Calculated properties

With RPBE ΔSCF on r²SCAN+rVV10 geometries, we obtain for a surface Ru atom (bonded to 2 H and 9 Ru, and to N of the adsorbate; 0.2 Å above the adsorbate-free surface's top heavy atom) beside reacted Sn(NMe2)4 (split into C6H18N3Sn (on Ru) and C2H7N (with H from the slab, with no bond to the surface)) on Ru(0001), with a full layer of H in fcc hollows (coverage 0.99 per nm²) (remark: its lab check passed, but had no case like this; other products may be lower) a Ru 3d5/2 BE (vs. E<sub>F</sub>, one-point calibration to experiment) of 279.94 eV and a XPS chemical shift of Ru 3d5/2 from the substrate component of -0.06 eV.
With RPBE ΔSCF on r²SCAN+rVV10 geometries, we obtain for a surface Ru atom (bonded to H, 6 Al and 4 Ru, and to C and In of the adsorbate; 0.2 Å above the adsorbate-free surface's top heavy atom; one of 2 alike) beside intact adsorbed InMe3 on RuAl(110) (clean surface) (adsorption density 1.00 nm⁻²) (remark: its lab check passed, but had no case like this; its calibration, in a metal, may not carry over; at best metastable, as a reacted form is lower) a Ru 3d5/2 BE (vs. E<sub>F</sub>, one-point calibration to experiment) of 278.94 eV.
With r²SCAN ΔSCF on r²SCAN+rVV10 geometries, we obtain for a Ru atom (in C8H10O2Ru; bonded to 6 C, and to N of the surface) of the adsorbed product of the step Ru(dmbd)(CO)3 → Ru(dmbd)(CO)2* + CO (dmbd = 2,3-dimethylbutadiene) on (0001) surface of β-Si<sub>3</sub>N<sub>4</sub> with NH<sub>2</sub> and NH coverages of 6.0 and 6.0 nm⁻² (adsorption density 0.67 nm⁻²) (remark: its lab check passed, but had no case like this; its calibration, in a metal, may not carry over; the product may have lower forms; less sure for a transition metal in a compound) a Ru 3d5/2 core-electron binding energy (CEBE) from the adsorbate-free substrate's vacuum level on a scale anchored to one measured line of 285.00 eV.